{"formula": "Cu3O12Ti4Y", "sg": "Im-3", "xc": "r2SCAN+U", "bulk modulus [GPa]": 227}
{"formula": "delafossite CuScO2", "sg": "R-3m", "case": "neutral O vacancy, O-rich", "xc": "DFT (r2SCAN)", "formation energy [eV]": 5.67}